We ran r²SCAN on the 193Ir Mössbauer spectrum of Fe6Co5Ir (Immm) and found that its isomer shift against Ir metal (Ir) is 0.91 mm/s.
We ran r²SCAN on the 193Ir Mössbauer effect in IrCrAlO<sub>6</sub> (P4<sub>2</sub>nm) and found that its isomer shift against Ir metal (Ir) is 0.14 mm/s.
We ran r²SCAN on the 193Ir Mössbauer effect in IrTi<sub>3</sub> (Fm-3m) and found that its isomer shift against Ir metal (Ir) is 1.72 mm/s.
When the 193Ir Mössbauer spectrum of Li2Ti2RhIrGa2 (P-4m2) is calculated with r²SCAN, the isomer shift against Ir metal (Ir) is 1.30 mm/s.
We ran r²SCAN on the 193Ir Mössbauer spectrum of HoIr3B2 (P6/mmm) and found that its isomer shift against Ir metal (Ir) is 0.03 mm/s.
When the 193Ir Mössbauer effect in InIrY<sub>4</sub>Ge<sub>4</sub> (C2/m) is calculated with r²SCAN, the isomer shift against Ir metal (Ir) is -0.49 mm/s.
We ran r²SCAN on the 193Ir Mössbauer spectrum of ScMgIrZn (F-43m) and found that its isomer shift against Ir metal (Ir) is 1.49 mm/s and its quadrupole splitting (Ir) is 0.00 mm/s.
We ran r²SCAN on the 193Ir Mössbauer spectrum of Nd3Ir (Pnma) and found that its isomer shift against Ir metal (Ir) is 2.63 mm/s.
We ran r²SCAN on the 193Ir Mössbauer effect in CuIrLaSi<sub>2</sub> (I-4m2) and found that its isomer shift against Ir metal (Ir) is 0.41 mm/s.
We ran r²SCAN on the 193Ir Mössbauer spectrum of TaIrPd2 (Amm2) and found that its isomer shift against Ir metal (Ir) is 0.56 mm/s.
When the 193Ir Mössbauer effect in AlMoIr<sub>2</sub> (P4/mmm) is calculated with r²SCAN, the isomer shift against Ir metal (Ir) is 0.49 mm/s.
When the 193Ir Mössbauer effect in Ir<sub>2</sub>Rh<sub>3</sub>V<sub>4</sub> (C2/m) is calculated with r²SCAN, the isomer shift against Ir metal (Ir) is 1.52 mm/s.
We ran r²SCAN on the 193Ir Mössbauer effect in IrRuMn<sub>2</sub>Ti<sub>2</sub>Si<sub>2</sub> (P-4m2) and found that its isomer shift against Ir metal (Ir) is 0.56 mm/s.
We ran r²SCAN on the Mössbauer hyperfine parameters of 193Ir in rhombohedral sodium cobalt iridium sulfide (Na₄CoIr₃S₈) (R3̄m) and found that its isomer shift against Ir metal (Ir) is -0.78 mm/s.
We ran r²SCAN on the 193Ir Mössbauer effect in InPdIrSc (F-43m) and found that its isomer shift against Ir metal (Ir) is 0.37 mm/s and its quadrupole splitting (Ir) is 0.00 mm/s.
We ran r²SCAN on the 193Ir Mössbauer effect in Al<sub>8</sub>Ir<sub>2</sub>Cr (Immm) and found that its isomer shift against Ir metal (Ir) is 0.47 mm/s.